Calculated properties

Compound; Space group; System; Theory; Remark; Result; measured
Sr4As2ClBr; P-1; -; HSE06; -; "density ρ 4.012 g/cm^3; average nearest-neighbour interatomic distance 3.083 Å; a 8.895 Å; lattice parameter b 8.944 Å; c-axis lattice parameter 8.968 Å"; -
Co4AgAl5; P4/mmm; -; r2SCAN; -; "density ρ 6.503 g/cm^3; average nearest-neighbour interatomic distance 2.476 Å; a 2.813 Å; c-axis lattice parameter 15.44 Å; avg. NN distance at the Ag site (12 neighbors) 2.834 Å"; -
InAlNAs; R3m; -; r2SCAN; -; "density ρ 5.156 g/cm^3; average nearest-neighbour interatomic distance 2.139 Å; a 3.718 Å; c-axis lattice parameter 37.25 Å; avg. NN distance at the N site (4 neighbors) 2.134 Å"; -
carbon disulphide; P4_2/mnm; -; r2SCAN+D3(BJ); -; "density ρ 1.565 g/cm^3; average nearest-neighbour interatomic distance 1.551 Å; a 5.274 Å; c-axis lattice parameter 5.809 Å; d_avg (S site to first-shell neighbours) 1.551 Å"; CS2 (phase not stated): density 1.5539 g/cm³ (157.5 K)
Na2CdSiSeS3; P2; -; HSE06; -; "density ρ 3.419 g/cm^3; average nearest-neighbour interatomic distance 2.422 Å; a 6.508 Å; lattice parameter b 7.479 Å; c-axis lattice parameter 7.219 Å; angle between the a and c axes of the conventional cell 91.37 °"; -
Ru2CuAl6; Immm; -; r2SCAN; -; "density ρ 4.796 g/cm^3; average nearest-neighbour interatomic distance 2.501 Å; a 4.118 Å; lattice parameter b 5.857 Å; c-axis lattice parameter 12.28 Å; avg. NN distance at the Ru site (8 neighbors) 2.516 Å"; -
Sc4SiTe3; Pm-3m; -; PBEsol; -; "density ρ 5.267 g/cm^3; average nearest-neighbour interatomic distance 2.855 Å; a 5.711 Å; avg. NN distance at the Si site (6 neighbors) 2.855 Å"; -
Sr2HgGe; P4/mmm; 33% unlike-species pairs, P4/mmm ordering; r2SCAN; -; "density ρ 6.253 g/cm^3; average nearest-neighbour interatomic distance 3.345 Å"; -
InSn2Sb3; Cm; -; PBEsol; -; "density ρ 5.820 g/cm^3; average nearest-neighbour interatomic distance 2.856 Å; a 9.283 Å; lattice parameter b 13.47 Å; c-axis lattice parameter 7.495 Å; angle between the a and c axes of the conventional cell 119.1 °"; -
Y2AlBN4; P-6m2; -; r2SCAN; -; "density ρ 3.882 g/cm^3; average nearest-neighbour interatomic distance 1.871 Å; a 3.713 Å; c-axis lattice parameter 9.731 Å; avg. NN distance at the Y site (5 neighbors) 2.316 Å"; -
Sc3VIr4; R-3m; -; r2SCAN; -; "density ρ 12.32 g/cm^3; average nearest-neighbour interatomic distance 2.701 Å; a 4.500 Å; c-axis lattice parameter 22.00 Å; avg. NN distance at the Ir site (14 neighbors) 2.937 Å"; -
Cr6CoNi; P-6m2; -; PBEsol; -; "density ρ 8.086 g/cm^3; average nearest-neighbour interatomic distance 2.456 Å; a 2.462 Å; c-axis lattice parameter 16.81 Å; avg. NN distance at the Cr site (12 neighbors) 2.511 Å"; -
La5Ga3; P6_3/mcm; -; r2SCAN; -; "density ρ 5.997 g/cm^3; average nearest-neighbour interatomic distance 3.182 Å; a 8.945 Å; c-axis lattice parameter 7.221 Å; d_avg (La site to first-shell neighbours) 3.280 Å"; -
CrBiO3; Pm-3m; -; r2SCAN; not the ground state; "density ρ 8.927 g/cm^3; average nearest-neighbour interatomic distance 2.089 Å; a 3.859 Å; avg. NN distance at the Cr site (6 neighbors) 1.930 Å"; CrBiO3 (perovskite, C2/c): density 8.715 g/cm³ (from unit-cell volume)
Cd4SSe2Te; P2/m; -; r2SCAN; -; "density ρ 6.745 g/cm^3; average nearest-neighbour interatomic distance 2.839 Å; a 7.031 Å; lattice parameter b 4.047 Å; c-axis lattice parameter 7.035 Å; angle between the a and c axes of the conventional cell 109.3 °"; -
CuGeSiP3; Cc; -; r2SCAN; -; "density ρ 3.864 g/cm^3; average nearest-neighbour interatomic distance 2.244 Å; a 6.465 Å; lattice parameter b 11.20 Å; c-axis lattice parameter 6.475 Å; angle between the a and c axes of the conventional cell 109.4 °"; -